Calculated properties

r²SCAN+rVV10 predicts that P63mc AlN(11-20) on Pmc21 InGaN2(010) [wurtzite (10-10)] has a work of separation per unit area of 2.01 J/m^2, a minimum distance across the interface d_min of 1.57 angstrom and an interface dipole potential of -0.413 eV.
r²SCAN+rVV10 with HSE06 band edges predicts that cubic gallium nitride (110) deposited on beryllium silicon nitride (010) has a VBM of the film relative to the substrate of 0.964 eV and a CBM of the film relative to the substrate of -2.53 eV.
HSE06 + spin-orbit coupling gives the InxGa1−xAs (x = 0.375)/InxAl1−xAs (x = 0.25) heterojunction grown on In0.375Ga0.625As(001) a CBM of the second layer relative to the first layer of 0.743 eV, a VBM of the first layer relative to the second layer of 0.379 eV, a calculated bandgap of the first layer of 0.743 eV and a calculated bandgap of the second layer of 1.86 eV.
DFT-r2SCAN gives orthorhombic CdZn4Si2O10 (C2221) a modulus of elasticity in shear of 29 GPa and an E of 80 GPa.
r²SCAN+rVV10 with HSE06 band edges predicts that Fm-3m Na2O(110) on Fm-3m BaO(100), fit 2 has a VBM of the film relative to the substrate of -0.288 eV and a CBM of the film relative to the substrate of 0.0776 eV.
r²SCAN+rVV10 predicts that barium hydride (011)/cadmium telluride (110) has a work of separation per unit area of 0.749 J/m^2, a minimum distance across the interface d_min of 1.84 angstrom and an interface dipole potential of -1.47 eV.
r²SCAN+rVV10 with HSE06 band edges gives P4/nmm LaOCl(001) on Pm-3m BaSnO3(100) a VBM of the film relative to the substrate of -1.93 eV and a CBM of the film relative to the substrate of 1.09 eV.
r²SCAN+rVV10 gives Fm-3m PbS(111) on Cmc21 ZrGeTe4(010) a work of separation per unit area of 0.209 J/m^2, a minimum distance across the interface d_min of 3.60 angstrom and an interface dipole potential of -0.215 eV.
r²SCAN+rVV10 with HSE06 band edges predicts that Mg2PN3(100) deposited on tantalum pentoxide (100) has a VBM of the film relative to the substrate of 1.84 eV and a CBM of the film relative to the substrate of 2.31 eV.
r²SCAN+rVV10 predicts that thorium dioxide (110)/rhombohedral lanthanum aluminate (10-14) has a work of separation per unit area of 1.36 J/m^2, a minimum distance across the interface d_min of 2.37 angstrom and an interface dipole potential of -2.03 eV.
r²SCAN+rVV10 with HSE06 band edges gives a film of Zr2InN(0001) on zinc gallate (111) (remark: this method failed a lab check: a barrier's change between two metals on one substrate) an Ec − EF at the interface of -0.523 eV and an EF − Ev at the interface of 4.94 eV.
r²SCAN+rVV10 with HSE06 band edges gives hexagonal gallium nitride (11-20) deposited on BiGaO3(010), lattice match 4 a VBM of the film relative to the substrate of 0.646 eV and a CBM of the film relative to the substrate of 0.905 eV.
r²SCAN+rVV10 with HSE06 band edges gives calcium fluoride (111) deposited on gallium phosphide (111)A, lattice match 3 a VBM of the film relative to the substrate of -5.69 eV and a CBM of the film relative to the substrate of 1.59 eV.
DFT-r2SCAN gives a hafnium nitride contact on silicon(111) an interfacial energy of 1.30 J/m^2.
r²SCAN+rVV10 predicts that P-3m1 Ta2C(01-11) on C2/m HgCdO2(010) (remark: this method failed a lab check: work of separation) has a work of separation per unit area of 4.91 J/m^2.
r²SCAN+rVV10 gives Si3Ge(112) [diamond structure (110)]/Zn2PN3(100) a work of separation per unit area of 1.86 J/m^2, a minimum distance across the interface d_min of 1.79 angstrom and an interface dipole potential of 1.41 eV.